At the r²SCAN level, a Zr_Sc center (next to 10 Al and 3 Cu) in orthorhombic Sc₂PdCuAl₄ (Amm2) (1 out of 8) shows a unit-cell edge length a of 6.634 Å, a lattice parameter b of 4.152 Å, a c-axis lattice parameter of 9.707 Å, an average nearest-neighbor distance at the 13-coordinate dopant site of 3.023 Å and a relative change in volume per atom of -0.238 %.